First-principles data

* isolated slab with 2 metal-atom layers built from bulk P42/nmc Hf₀.₅Zr₀.₅O₂ in the (110) orientation, indices defined for lattice constants 3.6, 3.6, 5.2 Å, hafnium and zirconium occupying alternate planes, double-sided adsorption with 2 H₂O per side in a 26 Å² cell: one-shot HSE06 on r²SCAN+rVV10 orbitals and geometries (remark: this method missed its lab check; sensitive to the arrangement of H; the k-mesh can miss a band edge) ionisation energy I from bulk Ev (mean of top and bottom faces) 6.62 eV
* freestanding (111)-oriented HfO₂ thin film 5 cation layers thick, cut from the ferroelectric orthorhombic Pca2_1 phase, biaxially strained by +1.5%, positive and negative faces capped with OH⁻ and H⁺ respectively, 1 of each per 46 Å² cell, polar axis [001]: one-shot HSE06 on r²SCAN+rVV10 orbitals and geometries (remark: not checked against measurements; sensitive to the arrangement of H; the k-mesh can miss a band edge) ionization energy I at the face with positive polarization charge 7.54 eV, IE of the P⁻ face 6.92 eV, P+ surface electron affinity 1.80 eV, Eea (negatively polarised face) 1.18 eV, calculated band gap (counting any surface states) 5.74 eV
* a free-standing (110) film of 8 cation layers cut from polar orthorhombic (Pca21) ZrO2, polar axis c, with 3 × (O replaced by NH) on each face per 37 Å² cell: HSE06 on r²SCAN+rVV10 geometries (remark: not checked against measurements; sensitive to the arrangement of H; the k-mesh can miss a band edge) IP (surface with the higher vacuum level) 5.93 eV, IE (lower-E_vac face) 5.41 eV, χ (face with higher E_vac) 1.47 eV, electron affinity of the surface with the lower vacuum level 0.94 eV, calculated band gap (counting any surface states) 4.47 eV
* free-standing TiO₂(001) thin film (rutile, P42/mnm, 10 cation layers), 2×2 slab, coverage of 8 H₂O per 84 Å² on each face: r²SCAN+rVV10 (remark: not checked against measurements; sensitive to the arrangement of H; the k-mesh can miss a band edge) two-surface average ionization energy (IE) 6.16 eV, electron affinity referenced to the mean vacuum level of the two surfaces 3.73 eV, calculated band gap (counting any surface states) 2.42 eV